We ran PBE+D3(BJ) on a sheet of 1T-PtSe2 in P-3m1 (1 layer) and found that its electron affinity χ is 4.32 eV.